Simulation summary

Within optB88-vdW//rev-vdW-DF2, AlCl3* → AlCl2* + Cl* over Al-terminated Al3Ti(110) in the presence of 8.6 CH3 per nm² (surface cell area 1.4 nm²) (remark: the same calculation in rev-vdW-DF2 missed its lab check on clean surfaces' barriers; the surface itself rearranges; the layer rearranges into a lower form than its reference; an adsorbed state may be short-lived; the layer has a lower arrangement that the search missed; the barrier may be far too high, as the path may not begin at the reactant's lowest pose; counts from the reactant's rearranged layer; the top may be too high, as its layer is in a higher form than the reactant's; the layer is metastable; only an estimate, as no saddle converged) is found to have an activation barrier from the adsorbed reactant of 2.35 eV.
the gas-phase abstraction Pt(CH3)2(cod) + NH2 → Pt(cyclo[CH2CH2CHCHCH2CHCHCH])(CH3)2 + NH3 (cod: 1,5-cyclooctadiene) was studied in PBE0-D3(BJ)//ωB97X-D3(BJ) (remark: the same calculation in ωB97M-V missed its lab check on activation energies), where its activation enthalpy at 298 K (from separated reactants, doublet path) equals -0.2 kJ/mol.
Within optB88-vdW//rev-vdW-DF2, CH2C(CH)CH2* → CH2CCH* + CH2* on Al-terminated Ni2Al3(10-11) (remark: the same calculation in rev-vdW-DF2 missed its lab check) is found to have an activation barrier from the adsorbed reactant of 1.65 eV.
the reaction Mo(PhEt)2* → Mo(cyclo[C(CHCH3)CHCHCHCHCH])(PhEt)* + H* on Mo(321) precovered with 9.0 NH per nm² (1.67 nm² cell, PhEt: ethylbenzene) was studied in r2SCAN+rVV10//rev-vdW-DF2 (remark: the same calculation in rev-vdW-DF2 missed its lab check on clean surfaces' barriers; the layer rearranges into a higher form than its reference, and a lower one may exist; the search may have missed a lower arrangement of the layer; it binds differently on the clean surface), where its energy of the transition state less that on the clean surface, both relative to the gas equals 6.17 eV.
Within LAK on r2SCAN geometries, an O atom (bonded to 2 In and 3 Zn; to 2 In and 2 Zn without the defect; 2.54 Å from the defect) at an O vacancy holding one H (charge -1; as H on metal; the missing O was bonded to 1 In, 1 Ga and 2 Zn; nearest metals Zn at 1.3 Å, Ga at 1.9 Å, Zn at 1.9 Å, In at 2.6 Å and Ga at 3.2 Å) in amorphous InGaZnO4 generated with a cooling rate of 3 K/ps (remark: such values missed their lab check; a learned potential made the glass; it may ionize in a larger cell; metals trap two of the electrons, and in HSE06 such forms are almost never as stable as charge +1) is found to have a quadrupole coupling C_Q of ¹⁷O of 0.64 MHz.
Within PBEsol ΔSCF on r2SCAN geometries, the Ga–F complex (Ga_Zr–F_i) in monoclinic zirconium(IV) oxide (charge 0, on the O site with 3 Zr at 2.05 to 2.16 Å, atom: F with 2 Zr at 2.15 to 2.19 Å, 7 O at 2.40 to 2.79 Å and 1 Ga at 2.52 Å, part of the defect) (remark: such values missed their lab check, which had only other elements) is found to have a core-level F 1s binding-energy shift (relative to F on O's site at charge +1) of -1.21 eV.
a-In-Ga-Zn-O (In:Ga:Zn = 1:2:1) containing an H_i defect (model 6 (171 atoms/cell)) was studied in HSE (remark: a learned potential made the glass; the activation energy is too high, to judge by measurements), where its long-range migration barrier from the deepest site (charge +1) equals 0.94 eV.
Within HSE, interstitial H near the interface of SiO2 on Si0.75Ge0.25(110) strained to Si (0.4 Å into the amorphous SiO2 from interface 1, bonded to 1 Si at charge +1, bonded to 1 Si at charge -1) (remark: one site in one model; a metastable level; its rebonding leaves an atom further out short of a bond; this method missed its lab check; includes rebonding) is found to have a vertical level above valence band of Si0.75Ge0.25 (charge 0 to -1) of 1.01 eV, a relaxation energy after the vertical transition (charge 0 to -1) of 1.01 eV and a mass-weighted displacement ΔQ between the charge states (0/-1) of 6.9 amu^½ Å.
The Si–H complex (Si_Hf–H_i) in ordered Hf0.5Zr0.5O2 (Pc) (polar orthorhombic phase, Hf and Zr in alternate (001) planes, charge 0, spin 1/2, about C1 symmetry, nucleus: O with 1 H at 1.00 Å, 2 Zr at 2.17 to 2.29 Å and 1 Hf at 2.22 Å, 2.81 Å from the atom with the most spin) was studied in r2SCAN on HSE06 geometries (remark: this charge is never the stable one), where its quadrupole coupling eQVzz/h of ¹⁷O equals -5.47 MHz and its net spin on the atom (in its Voronoi cell) equals 0.086 electrons.
Ga on As's site at the As core of the Lomer edge dislocation in GaAs (F-43m) (Burgers vector 1/2⟨110⟩, line along ⟨110⟩, glide plane (001), core structure: 5/7 ring, one defect per 16.0 Å of line) was studied in r²SCAN (remark: the crystal between the cell's cores is strongly sheared), where its distance from Ga to its nearest atom (in the bulk, charge -1) equals 2.38 Å, its Löwdin charge of Ga (in the bulk, charge -1) equals -0.25 e and its Hirshfeld moment of Ga (in the bulk, charge -1) equals 0.20 μB.
The Si–W complex (Si_Hf–W_Hf) in monoclinic hafnium(IV) oxide (charge 0, spin 1, about C1 symmetry, nucleus: Si with 4 O at 1.65 to 1.72 Å, part of the defect, 3.65 Å from the atom with the most spin) was studied in DD-PBE0 on HSE06 geometries, where its net spin on the atom (in its Voronoi cell) equals 0.007 electrons.
Within rev-vdW-DF2, solid MnSn(C12H26N2)(C5H5)(CO)2 (C12H26N2 has SMILES CC([N-]C(C)(C)C)C(C)[N-]C(C)(C)C) (molecular crystal, space group P21/c, 4 formula units per primitive cell, an ordered model of a disordered crystal) (remark: this method missed its lab check on differences between like compounds; this functional's sublimation energies depend on the pseudopotentials) is found to have a static sublimation energy (no vibrations) of 143.8 kJ/mol, a sublimation enthalpy at 298 K (estimated as the static energy minus 2RT) of 138.9 kJ/mol, an energy to separate the crystal into unrelaxed molecules of 151.0 kJ/mol and an energy change of a free molecule on relaxing from its shape in the crystal of -7.2 kJ/mol.
The reaction Si-H + HBr → Si-Br + H2 of one molecule with one Si-H bond in Si46N32C26H28 model of a-SiCN:H at 21 at% H (at one 1.49 Å bond picked for a low transition state, with the attacked Si bonded to H at 1.49, N at 1.81, C at 1.94 and C at 2.13 Å, and the leaving H to 1 Si) was studied in r2SCAN+rVV10 (remark: not checked against measurements; the glass is a bond-switching model; this glass's gap and easiest reactions may be those of defects), where its energy of the molecule beside the bond before it reacts (relative to the free gas and the empty glass) equals -0.53 eV.
Y on Hf's site near the interface of amorphous HfO2 on amorphous SiO2 (0.1 Å into the amorphous HfO2 from interface 2, at a site bonded to 7 O) was studied in HISS (remark: one site in one model; shallow levels aren't counted), where its stable charge across the gap of amorphous HfO2 equals -1 e.
HCOOH(ads) → COOH(ads) + H(ads) on Ir(111) at a PF3 precoverage of 2.9 nm⁻² (surface cell area 1.03 nm²) was studied in harmonic transition-state theory on rev-vdW-DF2 (remark: this method missed its lab check on clean surfaces' barriers), where its log10 of the forward rate constant in s⁻¹ (200 °C) equals 6.6, its log10 of the forward rate constant in s⁻¹ (300 °C) equals 7.6, its log10 of the forward rate constant in s⁻¹ (400 °C) equals 8.3 and its log10 of the backward rate constant in s⁻¹ (300 °C, per site at unit coverages) equals 1.0.
Within r2SCAN+rVV10//rev-vdW-DF2, the reaction SiH3N(CH3)2* → SiH2N(CH3)2* + H* on Si-terminated CoSi2(111) precovered with 4.0 (Cp) per nm² (surface cell area 1.49 nm²) (remark: the same calculation in rev-vdW-DF2 missed its lab check on clean surfaces' barriers; the layer has a lower arrangement that the search missed; the saddle has no imaginary mode on a rigid slab; the layer rearranges into a higher form than its reference, and a lower one may exist) is found to have an energy of the transition state relative to the gas-phase reactant of 0.56 eV.
A vacancy of B next to interstitial H in BN (F-43m) (charge -2, C3v symmetry, local vibrational mode: the only one, mainly a stretch of N-H) was studied in r²SCAN, where its share of the mode's kinetic energy (on the defect's H) equals 0.93, its share of the mode's kinetic energy (on an N 1.05 Å from the defect's H) equals 0.07 and its angle of the motion from a ⟨111⟩ direction (for the defect's H) equals 0 degrees.
Al-doped tetragonal ZrO2 (P42/nmc, 6.25% cation substitution, 1.56% of O sites vacant for charge compensation) with dopants sequentially filling adjacent cation planes perpendicular to the b axis of the polar phase (Zr30Al2O63 cell at its equilibrium lattice parameters) was studied in GGA-PBEsol (remark: the same calculation in r2SCAN+rVV10 missed its lab check), where its energy relative to the polar Pca21 phase equals -21.5 meV per formula unit.
Be incorporated on the Si sublattice (Be_Si) in ZrSiO4 (zirconium(IV) silicate) (I4_1/amd) was studied in r2SCAN with HSE06 band edges, where its highest stable charge equals 1 e and its lowest stable charge equals -2 e.
A Ga atom (bonded to 5 O; 3.35 Å from the defect) at an O vacancy holding one H (charge -1; as H on metal; the missing O was bonded to 1 Ga and 3 Zn; nearest metals Zn at 1.7 Å, Zn at 1.9 Å, Ga at 2.2 Å, Zn at 2.6 Å and Ga at 3.2 Å) in amorphous Ga-Zn mixed oxide with a molar Ga-to-Zn ratio of 1:1 was studied in LAK on r2SCAN geometries (remark: such values missed their lab check; a learned potential made the glass; metals trap two of the electrons; the sign means little, as η is near 1), where its quadrupole coupling C_Q of ⁷¹Ga equals -7.9 MHz.
Within HSE06 (partly with r2SCAN force constants) + T-matrix and Boltzmann transport, Sn incorporated on the C sublattice (Sn_C) in beta-carborundum (defect conc. 1E20/cm3, q = +2, 2 unpaired e⁻, excl. free-carrier scattering) (remark: the same calculation in r2SCAN missed its lab check on dopants that give free carriers; the defect's scattering is probably a little low; leaves out scattering by the defect's spin or reorientation; rough, as its electronic state depends on the k-points) is found to have a mean phonon-defect scattering rate from the force-constant change alone (2 THz) of 0.61 ns⁻¹, a mean phonon-defect scattering rate from the force-constant change alone (3 THz) of 3.6 ns⁻¹, a mean phonon-defect scattering rate from the force-constant change alone (4 THz) of 15 ns⁻¹, a mean phonon-defect scattering rate from the force-constant change alone (6 THz) of 250 ns⁻¹, a mean phonon-defect scattering rate from the force-constant change alone (8 THz) of 260 ns⁻¹ and a mean phonon-defect scattering rate from the force-constant change alone (12 THz) of 140 ns⁻¹.
A Zn atom (bonded to 4 O; 3.85 Å from the defect) at interstitial H (charge -1; as a hydroxyl; nearest metals Zn at 2.5 Å, Zn at 2.5 Å, Zn at 2.5 Å, Zn at 2.8 Å and Ga at 3.2 Å) in a-InGaZnO (In:Ga:Zn = 1:1:4) was studied in LAK on r2SCAN geometries (remark: such values missed their lab check; a learned potential made the glass; it may ionize in a larger cell; metals trap two of the electrons, and in HSE06 such forms are almost never as stable as charge +1), where its quadrupole coupling C_Q of ⁶⁷Zn equals 21.1 MHz.
Na incorporated on the Ca sublattice (Na_Ca) in fluorite calcium difluoride (total spin moment of 2 μB in the +1 charge state and 1 μB in the 0 charge state) was studied in DD-r2SCAN (remark: the carrier changes its orbital on the way; one vibration describes it poorly; such barriers missed their lab check, and real ones can be far lower), where its Marcus capture barrier (hole capture at charge 0) equals 0.02 eV.
a single Zn adatom on the Ag(111) surface (unreacted adsorbed state) was studied in r2SCAN+rVV10 (remark: this method missed its lab check), where its binding energy against the free atom (positive if bound) equals 1.08 eV.